[PET-OMAD-S (machine-learned potential)] tetragonal CdCsIBr2 [P4/mmm]: volume = 35.6 Å³/atom
[DFT (LDA)] HfMoCSi [R3m] (remark: doubtful: it includes the strain energy of another functional's geometry): formation energy = -0.44 eV/atom
[SCAN] tetragonal ZrNbBa2O6 [P4/mmm]: density of states at the Fermi level = 0.229 states/eV per atom
[PBEsol+U] MnAl [Pm-3m] (remark: without LO-TO splitting): highest zone-center phonon frequency = 347 cm-1